{"formula": "SnCl3Br", "sg": "Pmn21", "xc": "rev-vdW-DF2", "calculated band-gap energy [eV]": 2.72}
{"formula": "Ta3Ag", "sg": "Pm-3n", "xc": "SevenNet-l3i5 (machine-learned potential)", "remark": "without LO-TO splitting", "maximum zone-center phonon frequency (no LO-TO splitting) [1/cm]": 194}